Calculated properties

compound	symmetry	functional	result
Nd2Mo4O15	P-1	r2SCAN	formation energy -2.6 eV/atom
Nd6Si4S17	P-1	r2SCAN	electron density of states mass 5.4 m_e; effective density of conduction states at 300 K 3.1e+20 per cm³; distance to the next conduction band 0.00 eV; hole mass 7.1 m_e; hole density of states mass 6.6 m_e; effective density of valence states at 300 K 4.3e+20 per cm³
TaCrSi	P-62m	r2SCAN	resistivity times mean free path along worst axis 43.7 ×10⁻¹⁶ Ω m²
Pd2TiSb	P4/mmm	r2SCAN	states at the Fermi level 0.51 per eV per atom
KZrS2F	P21/m	r2SCAN	mean electron effective mass 0.99 m_e
Sc2RuAl	P4/mmm	r2SCAN	permittivity at 633 nm (ε1) 9.2; permittivity at 633 nm (ε2) 25
LaCoNiP2	I-4m2	r2SCAN	field gradient Vzz (La) -0.70 ×10²¹ V/m²; field gradient's asymmetry (La) 0.00; quadrupole coupling size (La) 3.49 MHz; highest NQR line (La) 0.747 MHz; field gradient Vzz (Co) -2.98 ×10²¹ V/m²; field gradient's asymmetry (Co) 0.00
Mn(OH)Br	C2/m	r2SCAN+U+rVV10	hole mass (at 26° from [101]) 4.9 m_e; hole mass (along b) 6.0 m_e; hole mass (at 11° from [10−1]) 12 m_e
Sc7BBr12	R-3	r2SCAN+rVV10	electron density of states mass 2.4 m_e; effective density of conduction states at 300 K 9.2e+19 per cm³; distance to the next conduction band of its spin 0.00 eV; hole mass 3.5 m_e; hole density of states mass 3.4 m_e; effective density of valence states at 300 K 1.6e+20 per cm³
LaAl3Ge	I4mm	r2SCAN	elastic constant (C11) 110 GPa; elastic constant (C12) 53.3 GPa; elastic constant (C13) 56.2 GPa; elastic constant (C33) 124 GPa; elastic constant (C44) 21.4 GPa; elastic constant (C66) 46.4 GPa
SrLa2Ir	R-3m	r2SCAN	unscreened plasma energy of free electrons 2.83 eV; least unscreened plasma energy over polarisations 2.74 eV; lowest plasmon 9.89 eV; plasmonic quality −ε1/ε2 at 633 nm 0.80; sunlight absorbed by an opaque piece 44 %; daylight through a 10 nm film 55 %
HfTiCu2Si4	P4mm	r2SCAN	plasma frequency 3.85 eV; rms Fermi velocity 4.46 ×10⁵ m/s; resistivity times mean free path 15.9 ×10⁻¹⁶ Ω m²; lowest plasma frequency 3.44 eV; highest plasma frequency 4.04 eV; resistivity times mean free path along best axis 14.6 ×10⁻¹⁶ Ω m²
TlSrBr2Cl	Cmcm	r2SCAN+rVV10	band centre from the valence band top (filled shells, Cl 3p) -1.97 eV
La2O2(SeO3)	Pc	r2SCAN	calculated band gap 4.0 eV
Na4HgAs2	R-3m	r2SCAN+rVV10 shifted to the HSE06 gap	refractive index at long wavelengths 2.55; electronic permittivity 6.50; refractive index at 589 nm 3.10; birefringence at long wavelengths 0.873; birefringence at 589 nm 1.508; onset of direct absorption at 1 per μm 1.85 eV
Sc3MgFe2	P4/mmm	r2SCAN	nearest neighbours (Fe–Fe) 2.70 Å; nearest neighbours (Sc–Fe) 2.73 Å; nearest neighbours (Sc–Mg) 3.21 Å